{"formula": "FeV2(PO4)3", "sg": "P-1", "xc": "r²SCAN+U", "electron density of states mass [m_e]": 9.2, "effective density of conduction states at 300 K [per cm³]": 7e+20, "distance to the next conduction band of its spin [eV]": 0.00, "distance to the conduction bottom of the other spin [eV]": 1.03, "hole mass [m_e]": 5.0, "hole density of states mass [m_e]": 4.1}
{"formula": "chromium antimonate", "sg": "I-4m2", "xc": "HSE06", "computed least direct gap [eV]": 3.21, "computed band gap with spin-orbit coupling [eV]": 3.05}
{"formula": "strontium gallium aluminum sulfide (SrGaAlS4)", "sg": "P4/nbm", "xc": "r2SCAN", "gap slope with pressure [meV/GPa]": -4.0, "computed gap slope with log volume [eV]": 0.15, "computed least direct gap slope with log volume [eV]": -0.42, "hydrostatic bulk modulus [GPa]": 37.5}
{"formula": "intermetallic Mg2MnPd5", "sg": "Pbam", "xc": "r2SCAN", "states at the Fermi level [per eV per atom]": 0.29}
{"formula": "Rb3Mg2PuCl9", "sg": "P-3m1", "xc": "r²SCAN+rVV10", "magnetisation [T]": 0.17}
{"formula": "intermetallic Fe2RhPt2", "sg": "C2/m", "xc": "r2SCAN", "remark": "metallic, and in good metals electrons carry most of the heat", "bulk over shear modulus": 3.09, "longitudinal sound speed [km/s]": 4.72, "transverse sound speed [km/s]": 2.24, "mean sound speed [km/s]": 2.52, "Debye temperature [K]": 311, "minimum lattice thermal conductivity [W/(m K)]": 0.88}
{"formula": "potassium plutonium sulfide (KPu2S6)", "sg": "Immm", "xc": "r2SCAN", "volume [Å³ per atom]": 24.8}
{"formula": "La5Rh2In", "sg": "I4/mcm", "xc": "r2SCAN", "computed band gap [eV]": 0.00}
{"formula": "Ba2CeTiO6", "sg": "C2/m", "xc": "r²SCAN shifted to the HSE06 gap", "onset of direct absorption at 1 per μm [eV]": 4.32, "computed onset above band gap [eV]": 0.30, "onset of direct absorption at 10 per μm [eV]": 4.35, "direct absorption at 589 nm [per μm]": 0.00, "efficiency of an ideal solar cell 0.5 μm thick by direct absorption [%]": 0.0}
{"formula": "Y8Pt3AsTe4", "sg": "R-3m", "xc": "r²SCAN+rVV10", "unscreened plasma energy of free electrons [eV]": 2.19, "least unscreened plasma energy over polarisations [eV]": 1.90, "lowest plasmon [eV]": 14.54, "sunlight absorbed by an opaque piece [%]": 60, "daylight through a 10 nm film [%]": 56, "width of hyperbolic range [eV]": 0.00}
{"formula": "CsCl-type cesium fluoride", "xc": "r²SCAN+SOC", "r2SCAN gap with the coupling [eV]": 6.69, "lab value": "CsF (NaCl structure, Fm-3m): band gap = 9.8 eV"}
{"formula": "Mo2P4O15", "sg": "P2_1", "xc": "r²SCAN+U", "elastic constant (C11) [GPa]": 141, "elastic constant (C12) [GPa]": 23.6, "elastic constant (C13) [GPa]": 14.2, "elastic constant (C22) [GPa]": 59.1, "elastic constant (C23) [GPa]": 23.7, "elastic constant (C33) [GPa]": 61.5}